At the GGA-PBE level, a (11-20) slab of BaHgO<sub>2</sub> (space group R-3m, no. 166) (4.2 Å film) shows an E<sub>vac</sub> − E<sub>VBM</sub> of 4.6 eV.